First-principles data

CaF4Zn(0 1 0) surface in Cmmm, 3.5 Å film by PBE0@PBE => computed lowest direct band-gap energy E_dir 6.703 eV
TiTa2NbO8 in Imm2, (010) surface, 3.4 Å film by PBEsol (remark: doubtful) => maximum spin magnetic moment on a single atom 0.731 Bohr magnetons